Computed values

RhCuAl4 in Cmmm
functional: vdW-DF-C09
volume: 16.7 A^3/atom